Computed values

| Formula | Space group | Case | experimental value | Theory | Remark | Result |
|---|---|---|---|---|---|---|
| SbNbO₄ | Pnna | - | - | DFT (PBEsol) | - | E_f -2.17 eV atom⁻¹ |
| TiTaNbN₃ | P3m1 | - | - | PET-OMat-S (machine-learned potential) | without LO-TO splitting | ω_max(Γ) 537 cm⁻¹ |
| Ge2SSe | Pmn21 | - | - | r2SCAN meta-GGA | - | hole effective mass (harmonic mean over directions) 0.295 m₀ |
| TiNbCo₆ | P4/mmm | +2% uniaxial strain along [001] | - | DFT (PBEsol) | - | DOS near E_F (about ±0.2 eV) 1.122 states/eV per atom; energy difference ΔE with respect to the unstrained lattice 2.917 meV per atom; longitudinal stress in uniaxial tension (+) or compression (−) 4.436 GPa |
| PtSSe | - | 2D slab | - | r2SCAN meta-GGA | - | DOS near E_F (about ±0.2 eV) 0.765 states/eV per atom |
| Cs₂Cu₂TiSe₄ | P4₂/mcm | -3% biaxial strain in the (001) plane | - | DFT-LDA | - | calculated lowest direct bandgap 1.548 eV |
| berlinite (AlPO₄) | P3₂21 | - | - | PBE0@PBE | - | calculated lowest direct bandgap 8.475 eV |
| BiSe | Fm-3m | - | - | DFT-LDA | doubtful: it includes the strain energy of another functional's geometry | E − E(P-3m1) 128.9 meV per atom |
| Zn2SSe | P3m1 | - | - | HSE06@PBE | - | calculated energy band gap 2.41 eV |
| Hf₂NbTiO₈ | I-42m | - | - | r2SCAN meta-GGA | - | ρ_calc 8.123 g cm⁻³; mean nearest-neighbour distance 1.974 Å; lattice constant a 4.997 Å; unit-cell edge length c 10.24 Å; average Nb-site bond length (8 nearest neighbors) 2.168 Å |
| ZrO₂ | P4₂/nmc | +1.2% biaxial strain in the (001) plane | unstrained ZrO2 (tetragonal, P42/nmc): band gap 5.8 eV | DFT (PBEsol) | - | calculated energy band gap 3.76 eV |
| CsRbAgInI₆ | F-43m | - | - | r2SCAN meta-GGA | - | calculated energy band gap 0.00 eV |